DFT results

Compound	Symmetry	Method	Remark	Result
AlP(100)/t-ZrO$_{2}$(100) junction, fit 2	-	r2SCAN+rVV10 with HSE06 band edges	-	valence band step from ZrO$_{2}$ to AlP 3.26 eV; conduction band step from ZrO$_{2}$ to AlP -0.165 eV
vertical InSe/MgPSe$_{3}$ heterostructure of monolayers	-	HSE06 with r2SCAN's spin-orbit shift	-	calculated energy gap of MgPSe$_{3}$ 3.04 eV; calculated energy gap of InSe 2.39 eV
BaTe$_{3}$(001) deposited on InP(100)	-	r2SCAN+rVV10	-	d$_{min}$ (film–substrate) 2.47 Å
FeP$_{2}$(010)/trigonal SiO$_{2}$(10$\bar{1}$0) junction	-	r2SCAN+rVV10 with HSE06 band edges	-	valence band step from SiO$_{2}$ to FeP$_{2}$ 2.43 eV; conduction band step from SiO$_{2}$ to FeP$_{2}$ -3.82 eV
Bi(0001) on Y2Si2O7(110) (thortveitite structure)	-	r2SCAN+rVV10	this method failed a lab check: a work of adhesion's change between two substrates	W$_{sep}$ 0.330 J m-2; min(W$_{sep}$, 2γ_metal) 0.335 J m-2; Young–Dupré contact angle 85.6 degrees
Ti(10$\bar{1}$0) deposited on SrS(100)	-	r2SCAN+rVV10	-	d$_{min}$ (film–substrate) 2.63 Å; interfacial dipole energy 2.16 eV
strontium dialuminate (SrAl$_{4}$O$_{7}$)	C2/c, monoclinic	r2SCAN	-	K$_{0}$ 114 GPa
AgScO$_{2}$(0001) deposited on RuAs$_{2}$(001), fit 2	-	r2SCAN+rVV10	-	W$_{sep}$ 1.90 J m-2; d$_{min}$ (film–substrate) 2.48 Å; interfacial dipole energy -1.35 eV
Pm-3m LaZn(110) on Fd-3m C(110)	-	r2SCAN+rVV10	-	d$_{min}$ (film–substrate) 2.11 Å
vertical Bi$_{2}$Te$_{3}$/HfSSe heterostructure of monolayers	-	r2SCAN+rVV10 with HSE06 band edges	-	conduction band step from HfSSe to Bi$_{2}$Te$_{3}$ -0.281 eV
HfTa deposited on a-Al$_{2}$O$_{3}$	-	r2SCAN	a learned potential made the glass; this method failed a lab check: effective work function on HfO₂	eWF 3.68 eV
Al(111) deposited on LiC(101)	-	r2SCAN+rVV10	-	d$_{min}$ (film–substrate) 2.03 Å; interfacial dipole energy 1.88 eV
Cc Ga2Se3(010) on Fd-3m Si(110), fit 2	-	r2SCAN+rVV10 with HSE06 band edges	-	valence band step from Si to Ga$_{2}$Se$_{3}$ -1.04 eV; conduction band step from Si to Ga$_{2}$Se$_{3}$ -0.0959 eV
IrO$_{2}$(100) deposited on ZrGeTe$_{4}$(010)	-	r2SCAN+rVV10	-	d$_{min}$ (film–substrate) 2.08 Å; interfacial dipole energy 1.58 eV
SbI$_{3}$(0001)/hexagonal MoTe$_{2}$(0001) junction, fit 2	-	r2SCAN+rVV10 with HSE06 band edges	-	valence band step from MoTe$_{2}$ to SbI$_{3}$ -1.12 eV; conduction band step from MoTe$_{2}$ to SbI$_{3}$ -0.136 eV
Li$_{2}$AgSb(110) deposited on hexagonal BN(0001)	-	r2SCAN+rVV10	-	W$_{sep}$ 0.315 J m-2; d$_{min}$ (film–substrate) 2.26 Å; interfacial dipole energy 0.206 eV
CaCd$_{2}$Sb$_{2}$(0001)/SnO$_{2}$(100) junction	-	r2SCAN+rVV10 with HSE06 band edges	-	valence band step from SnO$_{2}$ to CaCd$_{2}$Sb$_{2}$ 3.79 eV; conduction band step from SnO$_{2}$ to CaCd$_{2}$Sb$_{2}$ 1.52 eV
tetragonal YSi$_{2}$(103) deposited on BaAg$_{5}$(10$\bar{1}$0)	-	r2SCAN+rVV10	-	W$_{sep}$ 1.54 J m-2; d$_{min}$ (film–substrate) 2.41 Å; Φ(YSi$_{2}$) − Φ(BaAg$_{5}$) 0.410 eV
a-Ta$_{0.7}$La$_{0.3}$O$_{1.89}$N$_{0.21}$ on top of 4H-SiC	-	r2SCAN with hybrid band edges	a learned potential made the glass	valence band step from Ta$_{0.7}$La$_{0.3}$O$_{1.89}$N$_{0.21}$ to 4H-SiC 1.75 eV
F-43m CdSe(110) on P-4m2 InGaAs2(100) [zincblende (110)], fit 3	-	r2SCAN+rVV10	-	W$_{sep}$ 0.504 J m-2; d$_{min}$ (film–substrate) 2.44 Å; interfacial dipole energy 0.143 eV
MoP(10$\bar{1}$0) contact on CaS(100)	-	r2SCAN+rVV10 with HSE06 band edges	this method failed a lab check: a barrier's change between two metals on one substrate	Φ$_{Bn}$ 2.00 eV; Φ$_{Bp}$ 1.40 eV
AgCd$_{2}$GaS$_{4}$(100)/SrCl$_{2}$(110) junction	-	r2SCAN+rVV10 with HSE06 band edges	-	valence band step from SrCl$_{2}$ to AgCd$_{2}$GaS$_{4}$ 1.81 eV; conduction band step from SrCl$_{2}$ to AgCd$_{2}$GaS$_{4}$ -2.61 eV
LiI(100)/Ba$_{2}$SnO$_{4}$(001) junction	-	r2SCAN+rVV10 with HSE06 band edges	-	valence band step from Ba$_{2}$SnO$_{4}$ to LiI 2.29 eV; conduction band step from Ba$_{2}$SnO$_{4}$ to LiI 2.84 eV
CdZnTe$_{2}$(100) [zincblende (110)]/GaAs(110) junction	-	r2SCAN+rVV10 with HSE06 band edges	-	valence band step from GaAs to CdZnTe$_{2}$ -0.292 eV; conduction band step from GaAs to CdZnTe$_{2}$ -0.0684 eV
MoP$_{2}$(010) deposited on PtO$_{2}$(110)	-	r2SCAN+rVV10	-	d$_{min}$ (film–substrate) 1.59 Å; interfacial dipole energy -2.10 eV
Ti$_{6}$Ge$_{5}$(010) deposited on Nb$_{3}$Sn(100)	-	r2SCAN+rVV10	-	W$_{sep}$ 3.50 J m-2; d$_{min}$ (film–substrate) 2.28 Å; Φ(Ti$_{6}$Ge$_{5}$) − Φ(Nb$_{3}$Sn) 0.298 eV
Sb$_{2}$Te$_{3}$(0001)/GaSb(111)A junction	-	r2SCAN+rVV10 with HSE06 band edges	-	valence band step from GaSb to Sb$_{2}$Te$_{3}$ -0.383 eV; conduction band step from GaSb to Sb$_{2}$Te$_{3}$ -0.785 eV
Co(0001) bonded to corundum-structured Ga$_{2}$O$_{3}$(0001)	-	r2SCAN+rVV10	-	interfacial separation 2.08 Å
CaGeN$_{2}$(110) deposited on trigonal Pr$_{2}$O$_{3}$(01$\bar{1}$1), fit 2	-	r2SCAN+rVV10	-	W$_{sep}$ 1.39 J m-2; d$_{min}$ (film–substrate) 1.83 Å; interfacial dipole energy 0.0754 eV
Fm-3m LaSe(100) on Fm-3m MgO(100)	-	r2SCAN+rVV10	-	d$_{min}$ (film–substrate) 2.96 Å; interfacial dipole energy 0.827 eV
TiTc(111) deposited on NdB$_{6}$(111)	-	r2SCAN+rVV10	-	W$_{sep}$ 3.13 J m-2; d$_{min}$ (film–substrate) 1.98 Å; Φ(TiTc) − Φ(NdB$_{6}$) 0.202 eV
TaNi$_{3}$(010) deposited on LaCuO$_{2}$(11$\bar{2}$0)	-	r2SCAN+rVV10	this method failed a lab check: work of separation	W$_{sep}$ 2.27 J m-2